{"compound": "amorphous mixed oxide of indium, gallium and zinc in the atomic proportions 1:2:1", "system": "H atom (neighbours Ga at 1.60 Å (which has 3 O); nearest O at 2.73 and 2.82 Å) at an O vacancy holding one H (charge +1; as H on metal; the missing O was bonded to 1 In, 1 Ga and 1 Zn; nearest metals Ga at 1.8 Å, Zn at 2.3 Å, In at 2.6 Å, Ga at 3.2 Å and Zn at 3.3 Å)", "method": "HSE06 on r2SCAN geometries", "remark": "such values missed their lab check, which had only other elements; a learned potential made the glass", "²H QCC (C_Q) [MHz]": 0.065, "quadrupolar asymmetry": 0.03}
{"compound": "Sc-for-Hf substitution in a freestanding 1T-phase HfS2 monolayer", "method": "dielectric-dependent range-separated hybrid r2SCAN", "lowest-energy charge state for a mid-gap Fermi level [e]": -1, "most positive stable charge state [e]": 1, "lowest accessible stable charge state q [e]": -1}
{"compound": "the gas-phase dissociation WOCl4(thf) → WOCl4 + THF", "system": "thf: tetrahydrofuran", "method": "PBE0-D3(BJ)//ωB97X-D3(BJ)", "remark": "not checked against measurements", "BDE at 0 K [eV]": 0.83}
{"compound": "Nb(110) with a terrace F density of 0.8 per nm²", "system": "etch step *NbF3 + *F → NbF4(g) (the Nb is an adatom, and takes F from the terrace), surface area of 1.23 nm² per cell", "method": "rev-vdW-DF2//r2SCAN+rVV10", "remark": "not checked against measurements; the open-shell product is less sure", "energy of the desorbed gaseous product relative to its adsorbed state [eV]": 3.43}
{"compound": "Si substituting for Ni in amorphous Ni60Nb40", "system": "unweighted average over sites", "method": "RPBE on r2SCAN geometries", "remark": "the same calculation in r2SCAN missed its lab check; a learned potential made the glass; only 2 sites gave a value; sites were chosen for an easy hop of the host's atom", "activation energy offset from nickel self-diffusion by vacancy hopping (migration energy difference minus vacancy binding energy) [eV]": -0.08}
{"compound": "polar orthorhombic (Pca21) ZrO2 with Ga on 3.12% of the cation sites and V on 3.12% of the cation sites", "system": "stress-free, one quasi-random Zr30GaVO64 cell", "method": "LDA", "remark": "not checked against measurements", "⟨ε∞⟩": 5.61}
{"compound": "added Rh atom in a-AlN", "system": "most stable site in each amorphous cell, cell-averaged", "method": "r²SCAN", "remark": "not checked against measurements; a learned potential made the glass; charge or spin leaves the guest in some cells", "double donor level (+/2+) above Ev [eV]": 0.03}
{"compound": "CH3CH(CH2)CH3 on Al/Cu-terminated θ-CuAl2(101)", "method": "r2SCAN+rVV10//rev-vdW-DF2", "remark": "the same calculation in rev-vdW-DF2 missed its lab check", "formation energy relative to CH4(g) and H2(g) [eV]": 2.20}